Calculated properties

When gaseous Ti(NMe2)4(OH2) is calculated with PBE0-D3(BJ), the shortest centre–ligand Ti–N bond length is 1.882 Å, the upper end of the range of central Ti to ligand N distances is 1.936 Å, the r(Ti-O) between the central atom and the ligand is 3.674 Å, the IAO atomic charge at the Ti centre is 1.32 e and the net Bader charge on the Ti center is 2.12 e.